Calculated properties

Ru5Co in R32, neutral Co vacancy, 24-atom cell
functional: PBEsol+DMFT
highest long-lived on-site d-electron moment in the paramagnetic (PM) phase: 0.316 μB
instantaneous d-shell moment (maximum over sites): 1.588 μB

GdNiZn in P31m, #157
functional: PBEsol+DMFT
highest long-lived on-site d-electron moment in the paramagnetic (PM) phase: 0.046 μB
instantaneous d-shell moment (maximum over sites): 0.981 μB